{"compound": "211 MAX phase AlTi2C", "system": "sulfur-on-carbon substitution, substituted fraction x = 1/8", "method": "HSE03", "DOS within ~0.4 eV of E_F [states/eV per atom]": 0.351}
{"compound": "PdSrTe", "space_group": "P-6m2, no. 187", "system": "neutral vacant strontium site (site 1 of 2), 36 atoms per supercell", "method": "optB88-vdW", "DOS within ~0.4 eV of E_F [states/eV per atom]": 0.175}
{"compound": "D022 TaPd3", "space_group": "I4/mmm", "method": "TASK", "DOS within ~0.4 eV of E_F [states/eV per atom]": 0.341}
{"compound": "Au2IrSc", "space_group": "P4/mmm, no. 123", "system": "neutral vacant gold site, 32 atoms per supercell", "method": "GGA-PBEsol", "DOS within ~0.4 eV of E_F [states/eV per atom]": 0.238}